DFT results

r²SCAN predicts that tetragonal AuBiO4 (space group I-4, #82) (remark: doubtful: two programs disagree under PBEsol) has a formation energy of -0.38 eV/atom.